Computed values

Within PBEsol on r²SCAN geometries, Au on Ru's site in Ru2Al3 (I4/mmm) (rich limits set by the pure elements or spontaneous vacancies, ignoring other compounds) (remark: not checked against measurements) is found to have a solution energy of Au under Ru-rich conditions, relative to bulk Au of 0.48 eV and a solution energy of Au under Al-rich conditions, relative to bulk Au of -1.20 eV.

One N2 molecule in borosilicate glass with a 4:15 molar ratio of boron to silicon (model composition Si₃₀B₈O₇₂) (min.-energy site, 1 cell, d(center–nearest atom) = 3.22 Å in pristine glass, min. contact d(N···O) = 3.06 Å) was studied in PBE0-D3(BJ) on r²SCAN+rVV10 geometries (remark: not checked against measurements; the glass is a bond-switching model), where its insertion energy (from the gas phase, negative when bound) equals -0.30 eV.

Within optB86b-vdW on r²SCAN geometries, Cu at an interstitial site (Cuᵢ) in zirconium silicide (ZrSi₂) (Cmcm) (remark: not checked against measurements) is found to have a dissolution energy of Cu, referenced to bulk Cu of 0.74 eV.

Within r²SCAN, Os on Mo's site in MoP (P-6m2) (rich limits set by the pure elements or spontaneous vacancies, ignoring other compounds) (remark: not checked against measurements) is found to have a solution energy of Os under Mo-rich conditions, relative to bulk Os of 1.48 eV and a solution energy of Os under P-rich conditions, relative to bulk Os of 0.07 eV.

F trapped at a vacancy of Mo in Mo2C (Pbcn) (F next to 3 Mo and 1 C, including the vacancy's formation, F taken from HF with release of H2, removed Mo referred to the pure element) was studied in r²SCAN (remark: not checked against measurements), where its dissolution energy neglecting zero-point vibrations equals 3.32 eV and its E_sol (with ZPE) equals 3.26 eV.

Within rev-vdW-DF2 on r²SCAN+rVV10 geometries, one He atom in vitreous Y₂Si₂O₇ (min.-energy site, 1 cell, d(center–nearest atom) = 2.51 Å in pristine glass, min. contact d(He···O) = 2.54 Å) (remark: not checked against measurements; a learned potential made the glass) is found to have an insertion energy (from the gas phase, negative when bound) of 0.08 eV.

La at the Si position (LaSi) in tantalum silicide (TaSi₂) (P6₂22) (rich limits from the elemental reference phases or the onset of spontaneous vacancy formation, neglecting secondary compound phases) was studied in r²SCAN (remark: not checked against measurements), where its solution energy of La under Ta-rich conditions, relative to bulk La equals 4.57 eV and its solution energy of La under Si-rich conditions, relative to bulk La equals 5.26 eV.

Within r²SCAN+rVV10 on rescaled r²SCAN geometries, S at an interstitial site (Sᵢ) in nickel silicide (Ni₂Si) (Pnma) (minimum-energy position, for H₂S decomposing to dissolved S and free H₂) (remark: not checked against measurements; the small cell strains the interstitial, raising its energy) is found to have a dissolution energy neglecting zero-point vibrations of 4.55 eV and an energy of dissolution (r2SCAN ZPVE included) of 4.48 eV.

an excess Y atom in non-crystalline Zr₄₁Si₁₁N₄₈ (relaxation started from the biggest holes in the network, averaged over sites) was studied in PBEsol on r²SCAN geometries (remark: not checked against measurements; a learned potential made the glass; an estimate, as the glass settled further at some sites), where its heat of solution relative to bulk Y equals -1.48 eV.

Os at the Mo position (OsMo) in molybdenum nitride (Mo₂N) (I4₁/amd) was studied in PBEsol on r²SCAN geometries (remark: not checked against measurements; the host's order may not be its lowest; the perfect host can distort, which makes this less sure; may not be converged with the cell's size), where its defect formation energy of dissolved Os, chemical potentials fixed by bulk Os and bulk Mo equals 1.42 eV.

Sc at the Hf position (ScHf) in hafnium carbide (HfC) (Fm3̄m) (rich limits from the elemental reference phases or the onset of spontaneous vacancy formation, neglecting secondary compound phases) was studied in optB86b-vdW on r²SCAN geometries (remark: not checked against measurements), where its solution energy of Sc under Hf-rich conditions, relative to bulk Sc equals 0.30 eV and its solution energy of Sc under C-rich conditions, relative to bulk Sc equals -1.12 eV.

Within optB86b-vdW on r²SCAN geometries, Cr at the Nb position (CrNb) in niobium nitride (Nb₂N) (P3̄1m) (rich limits from the elemental reference phases or the onset of spontaneous vacancy formation, neglecting secondary compound phases) (remark: not checked against measurements) is found to have a solution energy of Cr under Nb-rich conditions, relative to bulk Cr of 1.51 eV and a solution energy of Cr under N-rich conditions, relative to bulk Cr of -0.07 eV.

Os at the vanadium position (Os_V) in vanadium nitride (VN) (P6̄m2) (rich limits from the elemental reference phases or the onset of spontaneous vacancy formation, neglecting secondary compound phases) was studied in PBEsol on r²SCAN geometries (remark: not checked against measurements), where its solution energy of Os under V-rich conditions, relative to bulk Os equals 3.68 eV and its solution energy of Os under N-rich conditions, relative to bulk Os equals 0.92 eV.

One Ne atom in vitreous La₂Si₂O₇ (min.-energy site, 1 cell, d(center–nearest atom) = 2.68 Å in pristine glass, min. contact d(Ne···O) = 2.73 Å) was studied in r²SCAN+rVV10 (remark: not checked against measurements; a learned potential made the glass), where its insertion energy (from the gas phase, negative when bound) equals -0.12 eV and its ZPE correction to the solution energy equals 0.02 eV.

F trapped at a vacancy of Ti in titanium carbide (TiC) (Fm3̄m) (F at Ti vacancy, 5 Ti and 2 C neighbours, host C displaced off lattice sites, vacancy formation included, F₂ gas and elemental Ti references) was studied in PBEsol on rescaled r²SCAN geometries (remark: not checked against measurements), where its dissolution energy neglecting zero-point vibrations equals 1.48 eV and its energy of dissolution (r2SCAN ZPVE included) equals 1.50 eV.

Within RPBE on rescaled r²SCAN geometries, S trapped at a vacancy of Si in CoSi (P213) (S next to 7 Co and 6 Si, including the vacancy's formation, S taken from S2 gas, removed Si referred to the pure element) (remark: not checked against measurements) is found to have a dissolution energy neglecting zero-point vibrations of 1.84 eV and an energy of dissolution (r2SCAN ZPVE included) of 1.87 eV.

Within r²SCAN, an extra Co atom in amorphous SrTiO3 (charge 0, mean over cells' lowest sites) (remark: not checked against measurements; a learned potential made the glass) is found to have a heat of solution relative to bulk Co of 1.99 eV and a solution energy relative to a free cobalt atom of -2.64 eV.

P trapped at a vacancy of Al in TiAlN2 (I41/amd) (P next to 3 N, one Ti atom moved from its own site to a site of Al, including the vacancy's formation, P taken from P2 gas, removed Al referred to the pure element) was studied in PBEsol on rescaled r²SCAN geometries (remark: not checked against measurements), where its dissolution energy neglecting zero-point vibrations equals 3.13 eV and its energy of dissolution (r2SCAN ZPVE included) equals 3.18 eV.

Within RPBE on r²SCAN geometries, Ni at the Al position (NiAl) in PtAl₂ intermetallic (Fm3̄m) (rich limits from the elemental reference phases or the onset of spontaneous vacancy formation, neglecting secondary compound phases) (remark: not checked against measurements) is found to have a solution energy of Ni under Pt-rich conditions, relative to bulk Ni of -0.04 eV and a solution energy of Ni under Al-rich conditions, relative to bulk Ni of 1.28 eV.

Co on Si's site in IrSi (Pnma) was studied in PBEsol on r²SCAN geometries (remark: not checked against measurements), where its defect formation energy of dissolved Co, chemical potentials fixed by bulk Co and bulk Si equals 3.13 eV.

Within PBEsol on r²SCAN geometries, Re at an interstitial site (Reᵢ) in iridium oxide (IrO₂) (P4₂/mnm) (remark: not checked against measurements; it pushes an atom of Ir off its site) is found to have a dissolution energy of Re, referenced to bulk Re of 4.48 eV.

Within PBEsol on r²SCAN geometries, an excess Sb atom in non-crystalline Ir₄₅Ta₅₅ (relaxation started from the biggest holes in the network, averaged over sites) (remark: not checked against measurements; a learned potential made the glass) is found to have a heat of solution relative to bulk Sb of 0.61 eV and a saddle-point energy of the lowest-barrier hop relative to bulk Sb of 2.26 eV.

W on Ru's site in RuSi (Pm-3m) (rich limits set by the pure elements or spontaneous vacancies, ignoring other compounds) was studied in r²SCAN (remark: not checked against measurements; may not be converged with the cell's size), where its solution energy of W under Ru-rich conditions, relative to bulk W equals 0.49 eV and its solution energy of W under Si-rich conditions, relative to bulk W equals 0.22 eV.

One He atom in vitreous MgAl₂O₄ (min.-energy site, 1 cell, d(center–nearest atom) = 2.47 Å in pristine glass, min. contact d(He···Al) = 2.49 Å) was studied in r²SCAN+rVV10 (remark: not checked against measurements; a learned potential made the glass), where its insertion energy (from the gas phase, negative when bound) equals 0.23 eV and its ZPE correction to the solution energy equals 0.05 eV.

Within optB86b-vdW on r²SCAN geometries, Nb at the Ti position (NbTi) in RuTi intermetallic (Pm3̄m) (remark: not checked against measurements) is found to have a defect formation energy of dissolved Nb, chemical potentials fixed by bulk Nb and bulk Ti of 1.00 eV.

Within DD-PBE0 on r²SCAN geometries, an extra iridium atom in phosphosilicate glass with a 1:8 P-to-Si ratio (q = -1, midgap Fermi level, mean over the most stable site in each supercell) (remark: not checked against measurements; the glass is a bond-switching model) is found to have a solution energy relative to a free iridium atom of -0.03 eV.

Within PBEsol on r²SCAN geometries, Cu at the Si position (CuSi) in nickel silicide (Ni₃Si) (Pm3̄m) (remark: not checked against measurements) is found to have a defect formation energy of dissolved Cu, chemical potentials fixed by bulk Cu and bulk Si of 2.55 eV.

an excess In atom in non-crystalline Ru₄₆W₂₈N₂₆ (relaxation started from the biggest holes in the network, averaged over sites) was studied in PBEsol on r²SCAN geometries (remark: not checked against measurements; a learned potential made the glass; an estimate, as the glass settled further at some sites), where its heat of solution relative to bulk In equals 0.69 eV.

Within optB86b-vdW on r²SCAN geometries, Li on Al's site in IrAl (Pm-3m) (remark: not checked against measurements; may not be converged with the cell's size) is found to have a defect formation energy of dissolved Li, chemical potentials fixed by bulk Li and bulk Al of -0.18 eV.

Ga on Si's site in TiSi2 (Cmcm) (the lowest of the inequivalent sites, rich limits set by the pure elements or spontaneous vacancies, ignoring other compounds) was studied in r²SCAN (remark: not checked against measurements), where its solution energy of Ga under Ti-rich conditions, relative to bulk Ga equals -0.74 eV and its solution energy of Ga under Si-rich conditions, relative to bulk Ga equals -0.03 eV.

Au at the Si position (AuSi) in palladium silicide (Pd₂Si) (P6̄2m) (most stable of the symmetry-inequivalent sites, chemical-potential limits from the pure elements or the onset of spontaneous vacancies, other compounds neglected) was studied in PBEsol on r²SCAN geometries (remark: not checked against measurements), where its solution energy of Au under Pd-rich conditions, relative to bulk Au equals -0.02 eV and its solution energy of Au under Si-rich conditions, relative to bulk Au equals 2.27 eV.

Ca on Ti's site in Ti (P63/mmc) was studied in optB86b-vdW on r²SCAN geometries (remark: not checked against measurements), where its dissolution energy of Ca, referenced to bulk Ca equals 1.90 eV.